First-principles data

SnInTe in R$\bar{3}$m, no. 166 | optB86b-vdW | net magnetization: 0.00 μ_B/atom
OsFe$_{3}$Zr$_{2}$ in P6$_{3}$/mmc, no. 194 | r2SCAN+rVV10 (remark: the magnetic order is undecided) | net magnetization: 1.01 μ_B/atom
VIrBi$_{2}$Te$_{6}$ in R$\bar{3}$m, no. 166 | r2SCAN+rVV10 (remark: the magnetic order is undecided) | net magnetization: 0.29 μ_B/atom
V$_{4}$MgO$_{5}$ in I4/m, no. 87 | r2SCAN+U | net magnetization: 0.00 μ_B/atom